Computed values

Within r2SCAN meta-GGA, a La_{Fe}[0] center in rhombohedral La2FeAlO6 in R-3 (40-site supercell) (remark: not the ground state) is found to have an average displacement of first-nearest-neighbor atoms away from the defect site of 0.227 Å and a max. displacement of host atoms of 0.321 Å. A Sb_{Ge} center (site 2 of 5) in monoclinic ordered Sn0.3125Ge0.3125Si0.375 in Cm (Sb doping level: 10%) was studied in r2SCAN meta-GGA, where its lattice parameter a equals 28.14 Å, its unit-cell parameter b equals 4.186 Å, its lattice parameter c equals 7.212 Å, its average distance from the dopant site to its 4 nearest neighbors equals 2.679 Å and its relative change in volume per atom equals 1.841 %. Within r2SCAN meta-GGA, a Vac_{In}[0] center in tetragonal ordered Sc0.5In0.25Al0.25N in P4/mmm (32-site supercell, all Δμ = 0 relative to the elemental phases) is found to have a formation energy E_f of 4.40 eV. Within DFT (PBEsol), a (001) slab of thorium mononitride (approximately 13 Å thick, with Ti on the outermost Th sites) is found to have a N(E) within ~0.2 eV of EF of 0.734 states/eV per atom. Within r2SCAN meta-GGA, triclinic CsHg2TlTeSe3 in P1 is found to have an electron effective mass m* of 0.34 mₑ. Within HSE06 hybrid DFT, cubic HfCo5 in F-43m (remark: doubtful: the run may have ended in a false, metastable or unconverged electronic or spin state) is found to have a DOS spin polarization near EF of -46.83 % and a largest on-site spin moment of 1.998 μ_B. tetragonal Cr8BC3 in P422 was studied in SevenNet-l3i5 (machine-learned potential), where its enthalpy of formation equals -0.20 eV per atom. A Vac_{N}[0] center (site 7 of 7) in monoclinic Zr3Nb4N7 in Cm (42-site supercell, all Δμ = 0 relative to the elemental phases) was studied in HSE06 hybrid DFT (remark: doubtful: it includes the strain energy of another functional's geometry), where its formation energy E_f equals 2.72 eV. An O_{i}[0] center in tetragonal Nb3Ru5B2 in P4/mbm (40-site supercell) was studied in BEEF-vdW, where its N(E) within ~0.4 eV of EF equals 0.351 states/eV per atom. Within rev-vdW-DF2, a Sn_{Mg} center in tetragonal ordered Mg0.5Zn0.5La2 in P4/mmm (sublattice concentration 1/4) (remark: doubtful: it relaxed to a cell whose proportions differ from the given one's by over 8%) is found to have a substitution energy E_sub of -1.19 eV. tetragonal Ca2BiAs in P4/mmm was studied in r2SCAN meta-GGA (remark: doubtful), where its N(E) within ~0.2 eV of EF equals 0.373 states/eV per atom and its mean Fermi velocity ⟨vF⟩ equals 9.155 10⁵ m/s. Within r2SCAN meta-GGA, a Br_{O} center (3-fold site) in monoclinic hafnia (sublattice concentration 1/16) is found to have a total spin moment per cell of 1 μ_B and a largest on-site spin moment of 0.189 μ_B.